Simulation summary

Crystal; Theory; d_min(C–Mo), adsorbate C to surface Mo [Å]; d_min(H–Mo), adsorbate H to surface Mo [Å]; Longest intra-adsorbate C-C bond length [Å]; C–H bond length in the adsorbate [Å]
cyclic C(CH2CH3)CH2CH2CHCHCH adsorbed on the Mo(110) surface; rev-vdW-DF2; 2.13; 1.94; 1.53; 1.17